[HSE06] PbGeSbO6 [#163]: calculated band-gap energy = 0.0 eV